LuCu$_6$O$_8$ in No. 225 was studied in r2SCAN-L (remark: doubtful: it includes the strain energy of another functional's geometry), where its formation energy equals -1.23 eV atom⁻¹.
Within MS1, Ni4S in P-421c (remark: doubtful: it includes the strain energy of another functional's geometry) is found to have a formation energy of -0.01 eV atom⁻¹.
Ru$_2$PtCuAl$_2$ in No. 123 was studied in r2SCAN+rVV10+SOC (remark: doubtful: it includes the strain energy of another functional's geometry), where its formation energy equals -0.43 eV atom⁻¹.
Within PET-MAD-S 1.6 (machine-learned potential), RbAuS$_2$ in No. 127 is found to have a formation energy of -0.73 eV atom⁻¹.
Within r2SCAN+D3(BJ), NbSnS$_4$ in No. 12 is found to have a formation energy of -0.84 eV atom⁻¹.
Within PET-OMat-S (machine-learned potential), Y$_2$RuFe$_3$ in No. 194 is found to have a formation energy of -0.12 eV atom⁻¹.
Within r2SCAN+SOC, BaAgCuSe2 in Cmme is found to have a formation energy of -1.00 eV atom⁻¹.
MoGaO$_4$ in No. 109 was studied in hybrid DFT (HSE06) (remark: doubtful: it includes the strain energy of another functional's geometry), where its formation energy equals -1.91 eV atom⁻¹.
Within DFT-PBEsol, Ag$_5$F$_3$Br$_2$ in No. 12 is found to have a formation energy of -0.69 eV atom⁻¹.
CaCu$_4$Zn$_4$ in No. 87 was studied in PBEsol+D3(BJ) (remark: doubtful: it includes the strain energy of another functional's geometry), where its formation energy equals -0.01 eV atom⁻¹.
CaMg5Cu2 in Immm was studied in r2SCAN+rVV10, where its formation energy equals -0.03 eV atom⁻¹.
Within WC, CsRb3TeSSe4 in Cm (remark: doubtful: it includes the strain energy of another functional's geometry) is found to have a formation energy of -0.79 eV atom⁻¹.
ScZr$_3$Cu$_4$ in No. 123 was studied in hybrid DFT (HSE06) (remark: doubtful: it includes the strain energy of another functional's geometry), where its formation energy equals -0.10 eV atom⁻¹.
Within DFT-PBEsol, Mg$_5$Pd$_4$Ni in No. 123 is found to have a formation energy of -0.58 eV atom⁻¹.
Hf$_3$N in No. 182 was studied in DFT-PBEsol, where its formation energy equals -1.03 eV atom⁻¹.
In2O3 in C2/m was studied in DFT (r2SCAN), where its formation energy equals -1.79 eV atom⁻¹. In experiments on In2O3 (Ia-3), the formation enthalpy is -927.4 kJ/mol (298 K).